First-principles data

crystal; system; functional; remark; result
the reaction CH3N* → CH3* + N* on Mo(321); -; RPBE//rev-vdW-DF2; not checked against measurements; surface reaction energy ΔE, each adsorbate in its own cell -0.67 eV
bare Ru(0001); "reaction Ru(chd)(CO)3 → Ru(chd)(CO)2* + CO* (Ru(chd)(CO)3 = tricarbonyl(1,3-cyclohexadiene)ruthenium) at a full inhibitor layer of butanal (bound by butanal → C4H7O* + ½ H2; 3.8 per nm²), 1.57 nm² cell"; optB88-vdW//r²SCAN+rVV10; "not checked against measurements; a product has no bond to the surface, and might desorb"; reaction energy before product desorption, relative to the separated reactants -0.88 eV
surface reaction CHCHCHC(CH)CHC_ads → CCHCHC(CH)CHC_ads + H_ads on single-crystal Rh(111); -; optB88-vdW//rev-vdW-DF2; not checked against measurements; surface reaction energy ΔE, each adsorbate in its own cell -0.07 eV
pristine W(110) surface; etch step HCl(g) → Cl (on 3 W) + H (on 3 W) (HCl breaking its H-Cl bond), 1.13 nm² supercell; RPBE//r²SCAN+rVV10; not checked against measurements; energy of the product relative to the separated reactants -2.05 eV
reaction Ti(N(CH3)2)2(Cp)* → Ti(N(CH3)2)(Cp)* + N(CH3)2* on Al-terminated γ-TiAl(110); -; rev-vdW-DF2; this method puts whole depositions too far uphill; surface reaction energy ΔE, each adsorbate in its own cell -0.30 eV
non-crystalline Al2O3 with 7.2 surface OH groups per square nanometer; "reaction MoOF4 → MoOF3* + F* at a full inhibitor layer of (dimethylamino)trimethylsilane (bound by SiMe3(NMe2) + H* → SiC3H9* + C2H7N; 2.7 per nm²), less one molecule per cell,, surface cell area 1.11 nm²"; optB88-vdW//r²SCAN+rVV10; "not checked against measurements; one patch of a glass that a learned potential made; the slab has a lower form"; reaction energy before product desorption, relative to the separated reactants -0.95 eV
TiN(100) (clean surface); "reaction IMe → C5H7N2* + H* (by C-H scission, on the surface's metal atoms; IMe = 1,3-dimethylimidazol-2-ylidene), surface cell area 1.16 nm²"; rev-vdW-DF2//r²SCAN+rVV10; not checked against measurements; reaction energy before product desorption, relative to the separated reactants -1.03 eV
the reaction NH3* → NH2* + H* on Pt(111); -; RPBE//rev-vdW-DF2; not checked against measurements; surface reaction energy ΔE, each adsorbate in its own cell 0.75 eV
a-SiN:H ([H] = 20 at.%, cell composition Si44N62H26); reaction Si-H + H2 → Si-H + H2 of one molecule with one Si-H bond, attack at Si bearing 1 H and 3 N, leaving H attached to 1 Si, one 1.45 Å bond chosen as representative; PBE0-D3(BJ) on r²SCAN+rVV10 geometries; "the same calculation in r2SCAN+rVV10 missed its lab check on reaction energies; the glass is a bond-switching model; an exchange, so it measures only a rearrangement of the glass"; net reaction energy (zero at infinitely separated molecule and glass, byproduct evolved as free gas, exothermic negative) 0.00 eV
RhCl(PF3)2* → RhCl(PF3)* + PF3* reaction on silicon-terminated MnP-type RhSi(011) (axes b < a < c); -; rev-vdW-DF2; this method puts whole depositions too far uphill; surface reaction energy ΔE, each adsorbate in its own cell 0.13 eV
fragmentation of adsorbed Al(C2H5)F into AlF and C2H5 adspecies on Al-terminated Al3Ta(110); -; optB88-vdW//rev-vdW-DF2; this method puts whole depositions too far uphill; surface reaction energy ΔE, each adsorbate in its own cell 0.78 eV
surface reaction CH2N_ads → CH2_ads + N_ads on single-crystal Ir(111); -; RPBE//rev-vdW-DF2; not checked against measurements; surface reaction energy ΔE, each adsorbate in its own cell 0.14 eV
methylated amorphous SiO2 (a model of SiOCH), with 2.8 Si-CH3 and 1.4 OH per nm², carrying the product of O-H* + Ru(tmm)(CO)3 → O-Ru(CO)3(tmm·H)*; reaction Ru(CO)3(tmm·H)* + H2 → Ru(CO)2(tmm·H)(H2)* + CO, surface cell area 1.45 nm²; ωB97M-V//r²SCAN+rVV10; "not checked against measurements; one patch of a glass that a learned potential made; the precursor's own reaction is doubtful; the slab may have a lower form"; "reaction energy before product desorption, relative to the separated reactants 0.65 eV; ΔEr for non-interacting reactants going to non-interacting products 0.83 eV; ΔE_des (gaseous product) 0.18 eV"
elementary step CH3CCH2* + * → CH2CCH2* + H* on θ-CuAl2(001) with Al termination; -; optB88-vdW//rev-vdW-DF2; not checked against measurements; surface reaction energy ΔE, each adsorbate in its own cell 0.45 eV
ScCp2Cl* + Al(C2H5)2* → ScCp2* + Al(C2H5)2Cl* on the Al/Sc-terminated Al3Sc(111) surface; -; rev-vdW-DF2; this method puts whole depositions too far uphill; surface reaction energy ΔE, each adsorbate in its own cell 0.06 eV
OH- and NH-terminated β-Si3N4(0001) (6.0 OH/nm², 6.0 NH/nm²); reaction O-H* + Ru(EtCp)(NC4H4) → O-Ru(EtCp)* + pyrrole (Ru(EtCp)(NC4H4) = (ethylcyclopentadienyl)(pyrrolyl)ruthenium), surface cell area 1.50 nm²; ωB97M-V//r²SCAN+rVV10; "not checked against measurements; the slab has a lower form"; "reaction energy before product desorption, relative to the separated reactants -0.16 eV; ΔEr for non-interacting reactants going to non-interacting products 0.99 eV; ΔE_des (gaseous product) 1.15 eV"
clean Si(001)-(2×1) surface; "reaction SiHCl3(g) → SiCl3* + H* (dissociative adsorption; SiCl3 goes to the Ge atom and H to the Si atom) at neighbouring atoms of two dimers in one row (bare Si and bare Ge), 2.36 nm² supercell"; RPBE//r²SCAN+rVV10; "not checked against measurements; the path was followed in a higher electronic state"; E(product) − E(separated reactants) -0.89 eV
Si(100)-(2×1) passivated with one H per dimer atom (two per dimer); etch step (*Si)2(*SiH)SiH + F2(g) → (*Si)2SiHF + *SiHF (F2 breaking the Si-Si dimer bond), 1.18 nm² supercell; ωB97M-V//r²SCAN+rVV10; not checked against measurements; "energy of the product relative to the separated reactants -7.97 eV; lowest reaction energy found among the sites, separated reactants to product -8.06 eV"
reaction Ni(CH2CHCH2)(Cp)* → Ni(Cp)* + CH2CHCH2* on Ni(111); -; rev-vdW-DF2; this method puts whole depositions too far uphill; surface reaction energy ΔE, each adsorbate in its own cell -1.52 eV
the reaction SiClI3* → SiClI2* + I* on Si-terminated hexagonal MoSi2(10-11); -; RPBE//rev-vdW-DF2; "not checked against measurements; the surface itself rearranges"; surface reaction energy ΔE, each adsorbate in its own cell -0.80 eV
B- and P-doped silica glass with B:P:Si = 3:2:14 (simulated as Si28B6P4O75); reaction P=O + HF → P(F)-OH of one molecule with one P=O bond, at one 1.45 Å bond picked as typical, with the attacked P bonded to O at 1.45, O at 1.57, O at 1.57 and O at 1.58 Å, and the double bond's O to P at 1.45 Å, the 1st of 2 such; r²SCAN on r²SCAN+rVV10 geometries; "the same calculation in r2SCAN+rVV10 missed its lab check on reaction energies; the glass is a bond-switching model"; net reaction energy E_rxn (reference: molecule in vacuum and empty glass matrix, negative values favorable) -0.07 eV
reaction Ta(N(CH3)2)(NH3)* → Ta(N(CH3)2)(NH2)* + H* on N-terminated ε-TaN(10-11); -; optB88-vdW//rev-vdW-DF2; this method puts whole depositions too far uphill; surface reaction energy ΔE, each adsorbate in its own cell -1.56 eV
SiHI* → SiH* + I* step on the Si-terminated PtSi(011) slab (axes b < a < c); -; r²SCAN+rVV10//rev-vdW-DF2; not checked against measurements; surface reaction energy ΔE, each adsorbate in its own cell -0.54 eV
MoO(NH2)Cl2(ad) → MoO(HCl)(NH)Cl(ad) step on the Mo/N termination of β-Mo2N(001); -; optB88-vdW//rev-vdW-DF2; this method puts whole depositions too far uphill; surface reaction energy ΔE, each adsorbate in its own cell 2.49 eV